Calculated properties

crystal	system	theory	remark	change in adsorption energy relative to the clean surface (positive = weaker binding) [eV]
CH2OH adsorbed on Ru(10-15) precovered with 0.6 cymene per nm²	1.69 nm² cell, cymene: p-cymene	RPBE//rev-vdW-DF2	the same calculation in rev-vdW-DF2 missed its lab check on clean surfaces; the search may have missed a lower arrangement of the layer; the clean surface's cell may differ in width	0.11
adsorbed NH2NH on Ir(211) bearing 1.6 preadsorbed 1,1,1,5,5,5-hexafluoroacetylacetonate (hfac) groups per nm²	1.82 nm² cell, hfac: hexafluoroacetylacetonate	optB88-vdW//rev-vdW-DF2	the same calculation in rev-vdW-DF2 missed its lab check on clean surfaces; the clean surface's cell may differ in width	-0.19
OH adsorbed on the Rh(211) surface with 1.7 preadsorbed EtCp ligands per nm²	1.78 nm² cell	optB88-vdW//rev-vdW-DF2	the same calculation in rev-vdW-DF2 missed its lab check on clean surfaces; the clean surface's cell may differ in width	0.00
AlCl3 coadsorbed with a pre-existing acetylacetonate adlayer (2.5 acac per nm²) on an Al/Sc-terminated Al3Sc(111) slab	2.03 nm² cell, acac: acetylacetonate	RPBE//rev-vdW-DF2	the same calculation in rev-vdW-DF2 missed its lab check on clean surfaces; the layer rearranges into a higher form than its reference, and a lower one may exist; the clean surface's cell may differ in width	0.31
SiH2I on Si-precovered (13.4 nm⁻²) Ni-terminated δ-Ni2Si(100), b<a<c	1.05 nm² cell	rev-vdW-DF2	this method missed its lab check on clean surfaces; the surface itself rearranges; a pose with a barely broken bond is lower; an adsorbed state may be short-lived	1.12
SiH4* on TaSi2(10-12) (Si-terminated) with 6.5 I per nm² pre-adsorbed	1.53 nm² cell	r2SCAN+rVV10//rev-vdW-DF2	the same calculation in rev-vdW-DF2 missed its lab check on clean surfaces; the surface itself rearranges; an adsorbed state may be short-lived; the search may have missed a lower arrangement of the layer; the clean surface was searched harder than the layer; it binds differently on the clean surface	0.65
CH3 adsorbate on a C54-type TiSi2(111) slab with Si termination and 1.7 preadsorbed C6H6 per nm²	1.82 nm² cell	RPBE//rev-vdW-DF2	the same calculation in rev-vdW-DF2 missed its lab check on clean surfaces; the clean surface's cell may differ in width	-0.02
NH2NH adsorbed on the Mo(110) surface with 2.3 preadsorbed EtCp ligands per nm²	1.75 nm² cell	r2SCAN+rVV10//rev-vdW-DF2	the same calculation in rev-vdW-DF2 missed its lab check on clean surfaces; the clean surface's cell may differ in width	0.71
SiH2Cl adsorbed on Co/Si-terminated CoSi(100) precovered with 0.6 iPr-dad per nm²	1.56 nm² cell, iPr-dad: 1,4-diisopropyl-1,4-diazabutadiene	r2SCAN+rVV10//rev-vdW-DF2	the same calculation in rev-vdW-DF2 missed its lab check on clean surfaces; the slab's lower magnetic state isn't used; the clean surface's cell may differ in width	-0.19
hydrogen atom adsorbed on Al/Ni-terminated NiAl (110) with a prior H coverage of 8.5 per nm²	1.64 nm² cell	rev-vdW-DF2	this method missed its lab check on clean surfaces; the clean surface's cell may differ in width	0.29
Ru(acac)2 adsorbed on Al-terminated RuAl(100) precovered with 13.6 O per nm²	1.61 nm² cell, acac: acetylacetonate	optB88-vdW//rev-vdW-DF2	the same calculation in rev-vdW-DF2 missed its lab check on clean surfaces; the surface itself rearranges; the layer rearranges into a lower form than its reference; an adsorbed state may be short-lived; the layer has a lower arrangement that the search missed; the search may have missed a lower arrangement of the layer; may include a further rebuilding of the surface; the clean surface was searched harder than the layer	3.70
Ni(CH2CHCH2)Cp adsorbed on Ni/Si-terminated NiSi(111) precovered with 4.3 I per nm²	1.16 nm² cell	rev-vdW-DF2	this method missed its lab check on clean surfaces; it binds differently on the clean surface	1.08
Al(CH3)3 adsorbed on the Al-terminated (110) face of Al3Ta after preadsorption of 3.6 N(CH3)2 species per nm²	1.4 nm² cell	rev-vdW-DF2	this method missed its lab check on clean surfaces; it may split as it lands; an adsorbed state may be short-lived; it binds differently on the clean surface	0.65
SiHI2 adsorbed on the Si-terminated (110) face of Mo3Si after preadsorption of 3.7 N(CH3)2 species per nm²	1.35 nm² cell	r2SCAN+rVV10//rev-vdW-DF2	the same calculation in rev-vdW-DF2 missed its lab check on clean surfaces; the layer rearranges into a higher form than its reference, and a lower one may exist; an adsorbed state may be short-lived; the search may have missed a lower arrangement of the layer	0.56
Si2Cl6 on CoSi2(111), Si-terminated, precovered with iPr-amd (1.3 nm⁻²)	1.49 nm² cell, iPr-amd: N,N'-diisopropylacetamidinate	r2SCAN+rVV10//rev-vdW-DF2	the same calculation in rev-vdW-DF2 missed its lab check on clean surfaces; the clean surface's cell may differ in width	-0.04
AlH3(N(CH3)3) adsorbed on Al/Co-terminated CoAl(110) precovered with 3.3 CH2CHCH2 per nm²	0.91 nm² cell	rev-vdW-DF2	this method missed its lab check on clean surfaces; it may split as it lands	0.69
CH3 adsorbed on Si-terminated tetragonal MoSi2(112) precovered with 3.6 (Cp) per nm²	1.65 nm² cell	r2SCAN+rVV10//rev-vdW-DF2	the same calculation in rev-vdW-DF2 missed its lab check on clean surfaces; the search may have missed a lower arrangement of the layer; the clean surface's cell may differ in width	0.58
Al(CH3)3 on Al/Rh-terminated RhAl(110) with 7.9 preadsorbed CH3 per nm²	1.01 nm² cell	RPBE//rev-vdW-DF2	the same calculation in rev-vdW-DF2 missed its lab check on clean surfaces; an adsorbed state may be short-lived; it binds differently on the clean surface	0.59
W(CH3)6 adsorbed on the Si-terminated (112) surface of tetragonal WSi2 precovered with Si at 14.5 nm⁻²	1.24 nm² cell	RPBE//rev-vdW-DF2	the same calculation in rev-vdW-DF2 missed its lab check on clean surfaces; an adsorbed state may be short-lived; the search may have missed a lower arrangement of the layer; it binds differently on the clean surface	0.51
Ni(CH2CHCH2)2 adsorbed on the Si-terminated (111) face of NiSi2 after preadsorption of 5.2 CH2CHCH2 species per nm²	1.15 nm² cell	optB88-vdW//rev-vdW-DF2	the same calculation in rev-vdW-DF2 missed its lab check on clean surfaces; the surface itself rearranges; it may split as it lands; the layer has a lower arrangement that the search missed; the search may have missed a lower arrangement of the layer; it binds differently on the clean surface	2.18
Cu(hfac)(cod) adsorbed on Al-terminated θ-CuAl2(001) precovered with 1.6 hfac per nm²	1.83 nm² cell, cod: 1,5-cyclooctadiene, hfac: hexafluoroacetylacetonate	RPBE//rev-vdW-DF2	the same calculation in rev-vdW-DF2 missed its lab check on clean surfaces; the surface itself rearranges; the layer rearranges into a higher form than its reference, and a lower one may exist; an adsorbed state may be short-lived; it may split as it lands; a bond is so stretched that an adsorbate may be little more than its pieces; the clean surface was searched harder than the layer; it binds differently on the clean surface	1.17
NbBr5 adsorbed on the Si-terminated NbSi2(10-12) surface precovered with 13.7 Si atoms/nm²	1.53 nm² cell	r2SCAN+rVV10//rev-vdW-DF2	the same calculation in rev-vdW-DF2 missed its lab check on clean surfaces; the surface itself rearranges; an adsorbed state may be short-lived; it may split as it lands; the layer has a lower arrangement that the search missed	0.73